Computed values

We ran HSE on Ga₂Ge₂O₇ in P2₁/c and found that its calculated band gap is 4.56 eV.

When Ti₂Bi in I4/mmm is calculated with r2SCAN+rVV10, the surface energy of the most stable facet and termination is 0.77 J/m2.